DFT results

ωB97X-D3(BJ) predicts that gaseous SF5⁻ (singlet, anion of: sulfur pentafluoride) has a shortest central atom–ligand distance d(S–F) of 1.601 angstrom, a longest center-to-ligand S–F distance of 1.730 angstrom, a minimum F-S-F angle of 85 deg and a θ<sub>max</sub>(F–S–F) of 170 deg.